Calculated properties

V3Zn (Pm-3n), on the lattice of V3Au by r²SCAN => magnetic moment per atom 0.61 Bohr magnetons per atom